Calculations on TaPt [Pmma, No. 51] (+2% uniaxial strain parallel to [001]) with DFT-HSE06 yield a computed band gap of 0.00 eV. Experiment gives unstrained TaPt (phase not stated) a band gap of 0 eV (a metal, no gap).

With PET-MAD-S 1.6 (machine-learned potential), we obtain for Ti₂VAg [P4₂/mmc, No. 131] an elastic constant C44 of 41.24 GPa, a Poisson's ratio (Hill average) of 0.324, a longitudinal speed of sound in a polycrystal of 5.473 km/s, a transverse speed of sound in a polycrystal of 2.794 km/s and an elastic Debye temperature of 371.0 K.